Calculated properties

LC-ωPBE-D3(BJ)/SMD//B3LYP-D4 gives the aqueous cleavage of the Ge-N bond of Ge(OH)3-NHGe(OH)3 (a cluster model of the oxidised surface of a nitride of Ge) by HCl (3 further explicit waters, etchant at 1 mol/L, its parts already together, associative path) (remark: this method missed its lab check; the change with temperature is unreliable) a log10 of the Eyring rate per bond in s⁻¹ (80 °C, 1 mol/L of preassociated etchant) of 8.1. LC-ωPBE-D3(BJ)/SMD//B3LYP-D4 gives the aqueous cleavage of the Si-N bond of SiF3-N(SiH3)2 (a cluster model of silicon nitride) by HF with HCl (3 further explicit waters, etchant at 1 mol/L, its parts already together, associative path) (remark: this method missed its lab check; the change with temperature is unreliable; ωB97M-V's Si-N barriers are far below those from measured etch rates) a log10 of the Eyring rate per bond in s⁻¹ (80 °C, 1 mol/L of preassociated etchant) of 4.5.